First-principles data

TPSS gives the manganese tungsten oxide MnWO4 (space group No. 13) (FM state) a magnetization M of 0.8 μB per atom.
DFT-PBE gives PbCrSn intermetallic (space group No. 21) a magnetization M of 0.0 μB per atom.
DFT-PBE predicts that Fe5Ni2 intermetallic (space group No. 12) (biaxial ε∥ = -2.4%, (001) plane) has a magnetization M of 1.9 μB per atom.
PBE+U gives CsKV2F8 (space group P4/nmm) a magnetization M of 0.0 μB per atom.
DFT (r2SCAN) predicts that Ti4Rh5Ni intermetallic (space group No. 123) has a magnetization M of 0.1 μB per atom.
PBEsol+U predicts that the chromium gold oxide CrAuO2 (space group No. 166) (at 10 GPa) has a magnetization M of 0.8 μB per atom.
PBE+U predicts that the calcium manganese bismuth oxide Ca2Mn2Bi6O13 (space group No. 6) has a magnetization M of 0.0 μB per atom.
DFT (LDA) predicts that Fe2CoNi2 (space group I4mm) has a magnetization M of 1.4 μB per atom.